First-principles data

- Rb₂PtC₂(10-10)/SrO(100) stack: r2SCAN+rVV10 work of separation (WoS) 0.286 J/m², closest atomic contact across the interface 2.90 angstrom, dipole potential step across the interface -0.535 eV
- rhombohedral GeTe(11-20)/Lu₂WO₆(001) stack: r2SCAN+rVV10 work of separation (WoS) 0.860 J/m², closest atomic contact across the interface 1.86 angstrom, dipole potential step across the interface 1.01 eV
- Nb₃B₄(001)/Ru₅Si₃(010) stack: r2SCAN+rVV10 work of separation (WoS) 4.78 J/m², closest atomic contact across the interface 2.28 angstrom, contact potential difference -0.705 eV
- hexagonal BN(0001)/RbAlF₄(100) stack: r2SCAN+rVV10 work of separation (WoS) 0.253 J/m², closest atomic contact across the interface 2.72 angstrom, dipole potential step across the interface 0.0777 eV
- β-MoTe₂(001)/AlB₂(10-12) stack: r2SCAN+rVV10 work of separation (WoS) 0.683 J/m², closest atomic contact across the interface 2.36 angstrom, contact potential difference -0.191 eV
- C2/c BiO2(100) on Pmc21 AlInN2(100) [wurtzite (11-20)]: r2SCAN+rVV10 work of separation (WoS) 1.34 J/m², closest atomic contact across the interface 1.83 angstrom, dipole potential step across the interface -1.47 eV
- P63/mmc V2AlC(0001) on Pm-3n V3Si(100): r2SCAN+rVV10 work of separation (WoS) 4.92 J/m², closest atomic contact across the interface 2.41 angstrom, contact potential difference 0.452 eV
- Fm-3m ScB12(100) on P21/c TaON(100): r2SCAN+rVV10 (remark: this method failed a lab check: work of separation) work of separation (WoS) 2.20 J/m²
- P42/mnm MoO2(001) on P213 CoSi(100): r2SCAN+rVV10 work of separation (WoS) 2.08 J/m², closest atomic contact across the interface 1.69 angstrom, contact potential difference -0.353 eV
- hexagonal ZnS(0001)A [4H polytype]/ε-GaSe(0001) stack: r2SCAN+rVV10 work of separation (WoS) 0.174 J/m², closest atomic contact across the interface 3.40 angstrom, dipole potential step across the interface 0.0481 eV
- Ti₃InN(100)/TiN(100) stack: r2SCAN+rVV10 work of separation (WoS) 4.31 J/m², closest atomic contact across the interface 2.05 angstrom, contact potential difference 0.900 eV
- CdTe(110)/Cu₂GeSe₃(010) stack: r2SCAN+rVV10 work of separation (WoS) 0.298 J/m², closest atomic contact across the interface 2.60 angstrom, dipole potential step across the interface -0.0302 eV
- Pt₃Sn(111) bonded to Li₂CO₃(001): r2SCAN+rVV10 (remark: this method failed a lab check: a work of adhesion's change between two substrates) interfacial cleavage energy 0.500 J/m², work of adhesion (capped at twice the metal surface energy) 0.504 J/m², Young's contact angle 135 degrees
- Pnma NiSi(111) on Pnma TiB(001): r2SCAN+rVV10 work of separation (WoS) 4.35 J/m², closest atomic contact across the interface 1.86 angstrom, contact potential difference 0.916 eV
- monoclinic Al₂O₃(100)/Ba₃Nb₂O₈(01-15) stack: r2SCAN+rVV10 work of separation (WoS) 1.19 J/m², closest atomic contact across the interface 1.85 angstrom, dipole potential step across the interface 0.661 eV
- Ag(110)/LaInO₃(100) stack: r2SCAN+rVV10 (remark: this method failed a lab check: work of separation) work of separation (WoS) 1.11 J/m²
- I-42d CuAlS2(110) on Ia-3 Y2O3(110): r2SCAN+rVV10 work of separation (WoS) 1.77 J/m², closest atomic contact across the interface 1.75 angstrom, dipole potential step across the interface 3.41 eV
- Li(110) bonded to Ti₂N(111): r2SCAN+rVV10 interfacial cleavage energy 1.66 J/m², work of adhesion (capped at twice the metal surface energy) 1.10 J/m², Young's contact angle 0 degrees, interlayer distance at the interface 2.09 angstrom
- AlInP₂(001) [zincblende (100)]/TiO₂(100) (P4₂/mnm) stack: r2SCAN+rVV10 work of separation (WoS) 0.443 J/m², closest atomic contact across the interface 2.17 angstrom, dipole potential step across the interface -0.885 eV
- GdTaO₄(001)/Cu₂ZnSnS₄(100) stack: r2SCAN+rVV10 work of separation (WoS) 0.917 J/m², closest atomic contact across the interface 1.94 angstrom, dipole potential step across the interface 0.395 eV
- FeCo(110)/MgO(100) stack, coincidence cell 2: r2SCAN+rVV10 (remark: this method failed a lab check: work of separation) work of separation (WoS) 1.01 J/m²
- Zr₅Ge₃(10-10)/CoB(210) stack: r2SCAN+rVV10 work of separation (WoS) 4.15 J/m², closest atomic contact across the interface 2.30 angstrom, contact potential difference -1.88 eV
- P6/mmm TaB2(10-12) on I-42d CuPN2(101): r2SCAN+rVV10 (remark: this method failed a lab check: work of separation) work of separation (WoS) 3.53 J/m²
- P63/mmc BN(0001) on P63/mmc MoSe2(0001): r2SCAN+rVV10 work of separation (WoS) 0.352 J/m², closest atomic contact across the interface 3.47 angstrom, dipole potential step across the interface -0.220 eV